Calculated properties

triclinic Br2Cs2I4V (#2) by r²SCAN+U+rVV10 -> conduction-band effective mass 3.60 m₀
trigonal As4SnTe7 (#164) by r²SCAN+rVV10 -> conduction-band effective mass 0.19 m₀
rhombohedral Bi2NaPaS6 (#146) by r²SCAN+rVV10 -> conduction-band effective mass 14.00 m₀
monoclinic La2PaS6Tl2 (#12) by r²SCAN+rVV10 -> conduction-band effective mass 3.30 m₀